Computed values

When the loss of F⁻ from AsHF2 on gas-phase electron attachment to leave neutral AsHF is calculated with B2GP-PLYP-D3(BJ)//ωB97X-D3(BJ) (remark: not checked against measurements), the thermochemical threshold energy at 0 K is 1.23 eV.
We ran ωB97M-V//ωB97X-D3(BJ) on the loss of F⁻ from TaF2(NH2) on gas-phase electron attachment to leave neutral TaF(NH2) (remark: not checked against measurements; a ground state's spin is unsure) and found that its thermochemical threshold energy at 0 K is 3.19 eV.
When the gas-phase dissociative electron attachment e⁻ + Mo(Me-amd) → Mo + Me-amd⁻ (Me-amd: N,N'-dimethylacetamidinato) is calculated with B2GP-PLYP-D3(BJ)//ωB97X-D3(BJ) (remark: not checked against measurements), the thermochemical threshold energy at 0 K is 1.12 eV.
When the gas-phase dissociative ionization e⁻ + Al(allyl)3 → Al(allyl)2⁺ + allyl + 2 e⁻ is calculated with r2SCAN-D4//ωB97X-D3(BJ) (remark: not checked against measurements), the thermochemical threshold energy at 0 K is 8.26 eV.